Calculated properties

crystal	symmetry	theory	surface energy γ [J/m2]
Ca5Ge3O11(010)	P-1	r2SCAN+rVV10	0.98
V8N(221)	P42/mnm	r²SCAN	2.84